Computed values

formula & system & functional & remark & result \\
\hline
Mn substituting for Si at the coincidence interface of C54 TiSi2(001) with Ta-terminated WC-type TaN(0001) & one solute atom per 1.38 nm², matched at 7:19 surface cells, rotated by 4.2°, TaN strained by -1.2% and -1.8%, with a the shortest axis and c the longest & RPBE & the same calculation in r2SCAN missed its lab check; an idealized interface, with no sites tried inside the TaN; may depend strongly on the coverage; the conductor would break within itself first & change in ideal work of separation per segregant atom, Rice-Wang thermodynamic model, segregant on the TaN fracture surface (negative if embrittling) 1.00 eV \\
hcp-Ru STGB (11-21)[1-100] with Hf solute & one impurity atom per 0.84 nm² & DFT-PBEsol & only its sign in r2SCAN was checked against measurements & Rice-Wang change in cleavage work per impurity atom (negative when embrittling), impurity left in place on cleavage -0.78 eV \\